Computed values

Q: What does DFT (r2SCAN) give for Zr<sub>3</sub>Ti<sub>3</sub>GaBi<sub>2</sub> in No. 189 (+0.8% biaxial strain in the (0001) plane)?
A: The density of states within about 0.2 eV of the Fermi level is 0.293 states/eV per atom, the energy relative to the unstrained cell is 1.504 meV/atom and the mean in-plane stress, positive in tension is 1.624 GPa.